crystal & space group & system & functional & result \\
\hline
MgZnTi$_2$O$_6$ & #146 & (01$\bar{1}$5) slab & DFT (r2SCAN) & surface energy 1.2 J/m² \\
NaBaBS3 & P21/c & - & r2SCAN+rVV10 & density ρ 3.28 g cm⁻³; energy above the convex hull of competing phases -28 meV per atom; atomisation energy per atom 4.63 eV/atom \\
sodium orthoplumbate & #2 & - & DFT (r2SCAN) & E$_f$ -1.4 eV/atom \\
Ca$_4$YSe$_5$ & #139 & - & DFT (r2SCAN) & density ρ 4.20 g cm⁻³; energy above the convex hull of competing phases 10 meV per atom; atomisation energy per atom 4.77 eV/atom; DOS(E$_F$) 0.16 per eV per atom \\
HfZr$_5$N$_6$ & #193 & (11$\bar{2}$1) slab & DFT (r2SCAN) & surface energy 2.2 J/m² \\
Na2ZnSi2O6 & Fdd2 & (111) surface & DFT (r2SCAN) & surface energy 1.1 J/m² \\
Zr2Mo2C3 & C2/m & (101) surface & DFT (r2SCAN) & surface energy 2.2 J/m² \\
Mg$_2$In & #189 & - & DFT (r2SCAN) & magnetization M 0.0 Bohr magnetons per atom \\
Fe$_6$AlGe & #123 & - & DFT (r2SCAN) & largest atomic magnetic moment 2.70 μ_B; magnetisation μ$_{0M}$ 1.80 T; absolute DOS spin polarization at E$_F$ 34 %; E(lowest non-FM order) − E(FM) 47 meV per magnetic atom \\
Cu(C$_4$H$_4$N$_2$)(NO$_3$)$_2$·2H$_2$O & #15 & - & r2SCAN+rVV10 & E$_f$ -0.4 eV/atom \\
delafossite AgInO2 & R-3m & - & r2SCAN+rVV10 & E$_f$ -1.3 eV/atom \\
Sr2BiOsO6 & C2/m & - & DFT (r2SCAN) & magnetization M 0.0 Bohr magnetons per atom \\